| Compound | Space group | System | Method | Remark | Result |
|---|---|---|---|---|---|
| Sr2Pt6BP | R-3m | neutral V_Sr, supercell of 30 atoms | OFR2 | - | electronic density of states near the Fermi level (within about 0.4 eV) 0.344 states/eV per atom |
| Ca2Pt3PdGe4 | C222 | - | PBEsol | - | electronic density of states near the Fermi level (within about 0.4 eV) 0.477 states/eV per atom |
| La2PtSe | P63/mmc | - | r2SCAN+SOC | - | electronic density of states near the Fermi level (within about 0.4 eV) 0.600 states/eV per atom |
| MgLaZn | P31m | Ni_Zn (next to 6 La and 3 Mg), substituted fraction x = 1/9 | optB88-vdW | - | electronic density of states near the Fermi level (within about 0.4 eV) 0.868 states/eV per atom |
| Ta11MoIr12 | Cm | - | PBEsol | - | electronic density of states near the Fermi level (within about 0.4 eV) 0.743 states/eV per atom |
| PdS2 (palladium disulfide) | Pnnm | - | PBEsol | - | electronic density of states near the Fermi level (within about 0.4 eV) 0.549 states/eV per atom |
| anti-NiAs-type rhodium monoboride | - | neutral V_Rh, supercell of 32 atoms | r2SCAN | - | electronic density of states near the Fermi level (within about 0.4 eV) 0.170 states/eV per atom |
| hcp ruthenium metal | - | Ag_Ru, 4.17% Ag doping | PBEsol | - | electronic density of states near the Fermi level (within about 0.4 eV) 0.864 states/eV per atom |
| La2CuAuIn6 | Amm2 | - | HSE06 | - | electronic density of states near the Fermi level (within about 0.4 eV) 0.277 states/eV per atom; Hill-averaged shear modulus GH 31.00 GPa; E_VRH 80.87 GPa; ω_max(Γ) of the simulation cell 218.5 1/cm; Poisson's ratio (Hill) 0.304; polycrystalline longitudinal sound velocity 3.660 km s⁻¹ |
| Ca6Cu2N4SO | I4/mmm | - | vdW-DF3-opt2 | - | electronic density of states near the Fermi level (within about 0.4 eV) 0.471 states/eV per atom |
| PtPd5As | P4/mmm | - | HSE06 | - | electronic density of states near the Fermi level (within about 0.4 eV) 0.435 states/eV per atom |
| SrNi4O8 | R-3m | Co substituting for Ni (site 1 of 2), 6.25% Co | PBEsol | - | electronic density of states near the Fermi level (within about 0.4 eV) 0.636 states/eV per atom; spin polarisation of the electronic states near the Fermi level 40.58 %; net spin magnetic moment per cell 6.648 Bohr magnetons; maximum atom-resolved spin moment 1.034 Bohr magnetons |
| Ta8PdPt | P-1 | - | HSE06 | - | electronic density of states near the Fermi level (within about 0.4 eV) 0.636 states/eV per atom; ω_max(Γ) of the simulation cell 191.8 1/cm; formation energy referenced to the I4/m phases of Ta4Pt and Ta4Pd -1.731 meV atom⁻¹ |
| FeCo5Pt6 | P4/mmm | - | HSE06 | doubtful: the cell isn't fully relaxed | electronic density of states near the Fermi level (within about 0.4 eV) 0.292 states/eV per atom; spin polarisation of the electronic states near the Fermi level -36.08 %; maximum atom-resolved spin moment 3.574 Bohr magnetons |
| K2NbRuO6 | Fm-3m | S substituting for O, 1 in 24 | r2SCAN | - | electronic density of states near the Fermi level (within about 0.4 eV) 0.483 states/eV per atom |
| Ca2Pt3AlGe4 | P-4m2 | neutral Pt-on-Ge antisite (site 3 of 3), 30-atom cell | r2SCAN | - | electronic density of states near the Fermi level (within about 0.4 eV) 0.408 states/eV per atom |